Q: What does r2SCAN with a full core hole give for an O atom (neighbours Ga at 1.85 Å (which has 4 O), Ga at 1.88 Å (5 O), In at 2.21 Å (5 O); 3.9 Å from the defect) at an O vacancy (charge +2; the missing O was bonded to 2 In and 1 Ga; nearest metals In at 2.1 Å, In at 2.7 Å, Ga at 3.0 Å, Ga at 3.0 Å and Ga at 3.2 Å) in amorphous oxide of In and Ga in the atomic ratio 1:1 (broadened by 1 eV, energy scale aligned to the experimental peak of ZnO) (remark: such values missed their lab check; a learned potential made the glass; includes a lasting rearrangement of the glass)?
A: The onset of the O K-edge absorption (where the cross-section reaches 0.25 Mb) is 532.27 eV, the centroid of the O K-edge absorption (over 528 to 548 eV) is 538.74 eV, the peak energy of the O K-edge absorption (1st of 2 peaks) is 534.7 eV and the peak energy of the O K-edge absorption (2nd of 2 peaks) is 538.3 eV.

Q: What does ωB97M(2) with measured sublimation enthalpies and rev-vdW-DF2's formation energy of the solid give for the reaction of gaseous TiI4 with 4 SiH3CH3(g) to give solid TiSi2, 2 SiI2(g), 4 H2(g) and 4 CH4(g) (remark: the same calculation in ωB97M-V missed its lab check)?
A: The reaction enthalpy at 298 K is 1.63 eV.

Task: estimate the r2SCAN result for the (Vac$_{La}$–N$_{O}$) defect complex in rhombohedral lanthanum aluminium oxide (space group R$\bar{3}$c, No. 167) (charge +1, C1 symmetry, local vibrational mode: the 2nd highest of 2 found about its light atoms, an asymmetric O-N-O stretch).
Answer: share of the mode's kinetic energy (on the defect's N) 0.49, share of the mode's kinetic energy (on an O 1.37 Å from the defect's N) 0.18, share of the mode's kinetic energy (on an O 1.40 Å from the defect's N) 0.15 and angle of the motion from the c axis (for the defect's N) 39 degrees

Q: What does DD-PBE0 on HSE06 geometries give for the (Se$_{As}$–O$_{As}$) defect complex in ZB gallium monoarsenide (charge +1, spin 1/2, about Cs symmetry, nucleus: As with 4 Ga at 2.45 to 2.47 Å, 10.24 Å from the atom with the most spin) (remark: this charge is never the stable one; the isotropic part lacks core polarization)?
A: The isotropic ⁷⁵As hyperfine coupling a is 9.11 MHz and the axial ⁷⁵As hyperfine coupling b (A∥ = a + 2b) is 1.97 MHz.